## Pt2 Sn2 Zn3 [P6₃/mmc], Sn-site As (AsSn), 1 in 12
PBEsol results
D(E) averaged from about 0.4 eV below to about 0.4 eV above E_F: 0.273 states/eV per atom

## Nb3GaC [Cmcm]
r2SCAN+SOC results
D(E) averaged from about 0.4 eV below to about 0.4 eV above E_F: 0.417 states/eV per atom

## Nb1 Ti1 Zn4 [F4̄3m], neutral vacancy on the Zn sublattice (VZn), 24-atom cell
r2SCAN results
D(E) averaged from about 0.4 eV below to about 0.4 eV above E_F: 0.957 states/eV per atom

## YbBi2O4I [P4/mmm], neutral Bi vacancy, 32-atom cell
PBEsol+D3(BJ) results
D(E) averaged from about 0.4 eV below to about 0.4 eV above E_F: 0.880 states/eV per atom

## C2 N4 Ta3 W3 [P3m1]
MVS results
D(E) averaged from about 0.4 eV below to about 0.4 eV above E_F: 0.173 states/eV per atom

## Fe14 Ga1 Mn1 [Cmmm], neutral vacancy on the Fe sublattice (VFe) (site 3 of 6), 32-atom cell
r2SCAN results
D(E) averaged from about 0.4 eV below to about 0.4 eV above E_F: 0.731 states/eV per atom
spin polarization near the Fermi level: -56.67 %
net spin magnetic moment per cell: 77.89 μ_B
maximum site-projected spin moment: 3.495 μ_B

## Al3 Cu1 Ni1 Pt1 [P3m1], Cu-site Cd (CdCu), 1 in 6
PBEsol results
D(E) averaged from about 0.4 eV below to about 0.4 eV above E_F: 0.274 states/eV per atom

## YB4 [P4/mbm], N substituting for B (site 1 of 3), 1 in 32
PBEsol results
D(E) averaged from about 0.4 eV below to about 0.4 eV above E_F: 0.130 states/eV per atom

## Pt1 Te1 [R3̄m], Te-site I (ITe), 1 in 26
HISS results
D(E) averaged from about 0.4 eV below to about 0.4 eV above E_F: 0.342 states/eV per atom

## Ga6 Hf1 Ti5 [Immm], neutral vacancy on the Ti sublattice (VTi) (site 1 of 3), 36-atom cell
HSE06 results
D(E) averaged from about 0.4 eV below to about 0.4 eV above E_F: 0.482 states/eV per atom

## Al3 V1 Zr2 [R3̄m], neutral vanadium-on-Al antisite, 24-atom cell
r2SCAN+D3(BJ)-ATM+SOC results
D(E) averaged from about 0.4 eV below to about 0.4 eV above E_F: 0.858 states/eV per atom

## As1 Bi2 Hf4 P1 [P3̄m1]
r2SCAN results
D(E) averaged from about 0.4 eV below to about 0.4 eV above E_F: 0.277 states/eV per atom

## Al3 Co6 Ni2 Pt1 [C2/m], neutral vacancy on the Ni sublattice (VNi), 24-atom cell
HSE06 results
remark: doubtful: the cells may be in different spin or electronic states, so their differences needn't come from the stated change
D(E) averaged from about 0.4 eV below to about 0.4 eV above E_F: 0.281 states/eV per atom
spin polarization near the Fermi level: -10.94 %
net spin magnetic moment per cell: 22.1 μ_B
maximum site-projected spin moment: 1.795 μ_B

## Hf1 P3 Y2 [P3̄m1], neutral He in an interstitial position (Heᵢ), 24-atom cell
HSE06 results
D(E) averaged from about 0.4 eV below to about 0.4 eV above E_F: 0.196 states/eV per atom

## C1 N4 Ti8 [R3̄m], neutral vacancy on the Ti sublattice (VTi) (4-fold site), 26-atom cell
HSE06 results
D(E) averaged from about 0.4 eV below to about 0.4 eV above E_F: 0.373 states/eV per atom

## C4 Si1 Ti1 W2 [P3m1], C-site B (BC) (next to 4 W), 1 in 16
vdW-DF-cx results
remark: doubtful: the average over energy may be far from the value at the Fermi level itself, and can even change the other way
D(E) averaged from about 0.4 eV below to about 0.4 eV above E_F: 0.400 states/eV per atom